Crystal	Space group	Case	Functional	Remark	Electron affinity χ [eV]	experimental value
(0001) Mo3InTe3 surface	#176	9.1 Å thin film	GGA-PBEsol	-	4.40	-
1T-SnSe2	#164	2D form, 3L	r²SCAN+rVV10	-	5.34	SnSe2 (P-3m1): electron affinity = 5.18 eV (n-type)
Al3As2Sb	I-4m2	(100) surface, 8.3 Å film	HSE	-	3.95	-
PbI2	#186	2D form, 2L	HSE06@PBE	-	3.59	-
(11-20) CaFCl surface	#194	7.8 Å thin film	GGA-PBE	-	1.76	-
(11-20) BaHgO2 surface	#166	4.2 Å thin film	PBE0@PBE	-	1.45	-
Zn2PBr	#160	2D form, 1 monolayer	r²SCAN	doubtful	3.43	-
(100) SiSn surface	#44	H-terminated 8.4 Å slab	revPBE+D3(BJ)	-	3.20	-
MgGeBr6	#146	2D form, 2L	r²SCAN	-	5.63	-
(10-11) CoAlO3 surface	#148	7.9 Å thin film	DFT-LDA	-	5.94	-
(010) Li4AlTaO6 surface	#38	5.2 Å thin film	GGA-PBEsol	-	1.99	-
(10-10) Cs3RbBr2I2 surface	#166	7.4 Å thin film	GGA-PBEsol	-	1.75	-
(110) CaHF surface	#216	5.7 Å thin film	GGA-PBE	-	0.93	-
MnCl3	#153	2D form, 1 monolayer	rVV10	not the ground state	6.16	-
InGaSeTe	-	2D form	GGA-PBE	doubtful	4.53	-
Al2O3	-	(0001)-cut slab, ~9 Å thick	HSE	-	1.44	-
(11-20) Al2GaP2As surface	#156	5.9 Å thin film	GGA-PBEsol	-	5.14	-
alpha-quartz GeO2	P3221	(0001) surface, 5.7 Å film	WC	-	5.90	-
ZnCl2	#166	2D form, 4L	PBE+D3(BJ)	-	3.50	-
(11-20) ScZn2Te3H surface	#187	3.9 Å thin film	AM05	-	4.63	-
InSb3Se4TeS	-	2D form	GGA-PBE	doubtful	4.67	-
(110) SiO2 surface	#20	13.1 Å thin film	r²SCAN	-	4.51	SiO2 (amorphous): electron affinity = 0.9 eV (298 K)
CuPt-ordered GaAlAs2	R3m	(11-20) surface, 8.0 Å film	HSE06@PBE	-	3.78	-
(0001) α-Ga2O3 surface	#167	6.7 Å thin film	PBE+D4	-	4.04	Ga2O3 (β): electron affinity = 4 eV (bulk)
(010) NaAgCo2O4 surface	#12	7.2 Å thin film	GGA-PBE	doubtful: the cell isn't fully relaxed	3.66	-
(110) chalcopyrite CuInSe2 surface	-	4.2 Å thin film	PBE+D3	-	3.77	CuInSe2 (chalcopyrite, I-42d): electron affinity = 4.7 eV
(11-20) B2NP surface	#156	8.6 Å thin film	GGA-PBEsol	-	3.98	-
BN	-	C_N in a sheet, 1 out of 16	GGA-PBEsol	-	5.00	-
Ge2SSe	#26	2D form, 1 monolayer	HSE06@PBE	-	3.12	-
Sc3AlN4	R-3m	(11-20) surface, 7.8 Å film	GGA-PBE	-	3.10	-
(11-20) LaAgO2 surface	#166	7.6 Å thin film	PBE+D3(BJ)	-	1.68	-
(110) chalcopyrite ZnGeAs2 surface	-	7.9 Å thin film	PBE0@PBE	-	4.03	ZnGeAs2 (chalcopyrite, I-42d): electron affinity = 4.2 eV